DFT results

Compound	Symmetry	Functional	Result
tetragonal MgGa2SnN4	P-42_1c, no. 114	r2SCAN meta-GGA	net magnetization 0.0 Bohr magnetons per atom
orthorhombic Ca4InO(0 1 0) surface	Cmcm, no. 63	r²SCAN+rVV10	surface energy 0.7 J/m2
Cu14MgO16	P-1	r²SCAN+U+rVV10	atomic volume 10 A^3/atom
cubic ScMgAu2	Fm-3m, no. 225	r2SCAN meta-GGA	atomic volume 18 A^3/atom